First-principles data

compound	space group	theory	bulk modulus B [GPa]
LiTlGeF$_{6}$	P312, no. 149	PET-OMat-S (machine-learned potential)	28
hafnium molybdenum nitride HfMoN$_{2}$	P$\bar{6}$, no. 174	PET-OMAD-S (machine-learned potential)	272
magnesium cadmium tin phosphide MgCdSn$_{2}$P$_{4}$	I$\bar{4}$, no. 82	PBEsol	63
Ba$_{6}$ZrSe$_{6}$S$_{2}$	I4/mmm, no. 139	PET-OMAD-S+D3(BJ) (machine-learned potential)	43
Sn$_{2}$Ge$_{7}$CSi$_{2}$	P1, no. 1	SevenNet-0 (machine-learned potential)	53
potassium lithium beryllium arsenide KLiBe$_{2}$As$_{2}$	P$\bar{3}$m1, no. 164	PBEsol	37
Ba3As5PN8O6	P1	SevenNet-0 (machine-learned potential)	59
Sc$_{3}$IrGa$_{2}$AlGe$_{2}$	Amm2, no. 38	PET-OMAD-S (machine-learned potential)	104